First-principles data

Ru(0001) (clean surface), bis(ethylcyclopentadienyl)ruthenium adsorbed on a full inhibitor layer of hexafluoroacetylacetone (enol) (bound by Hhfac → C5HO2F6* + ½ H2; 2.5 per nm²), less one molecule per cell,, surface cell area 1.57 nm² by r2SCAN+rVV10 -> shortest distance from the molecule's C to the surface's Ru 2.51 Å, height of the precursor's Ru above the undisturbed layer's top heavy atom 0.4 Å, net Bader charge of the adsorbed molecule 0.45 e